Calculated properties

antiperovskite Co3PdN, neutral interstitial hydrogen atom (H_i), cell size N_atoms = 35 by PBEsol => density of states within about 0.4 eV of the Fermi level 1.052 states/eV per atom, spin polarisation near the Fermi level -58.32 %, net spin moment of the cell 33.83 μB, largest spin moment on one atom 1.497 μB
Rh5NiS8 [I-4m2, No. 119] by rSCAN => density of states within about 0.4 eV of the Fermi level 0.551 states/eV per atom
RbLiRhF6 [P312, No. 149] by PBEsol => energy of formation -2.20 eV per atom
Nb3Te4 [P6_3/m, No. 176], niobium-site gold (Au_Nb), 8.33% Au substitution by r2SCAN => density of states within about 0.4 eV of the Fermi level 0.402 states/eV per atom